1. 4H-SiC, substitutional Mg impurity at the Si site paired with interstitial O, 4H, k site of the Si sublattice, charge state -1 with S = 1/2, near-Cs symmetry: HSE06 sum of C atomic spin populations 0.83 electrons, sum of Mg atomic spin populations 0.02 electrons, sum of O atomic spin populations 0.09 electrons, sum of Si atomic spin populations 0.06 electrons
2. cubic diamond (C), Na on a lattice site, charge -1, S = 1, approximately C2v symmetry: DD-PBE0 on HSE06 geometries sum of C atomic spin populations 1.90 electrons, sum of Na atomic spin populations 0.10 electrons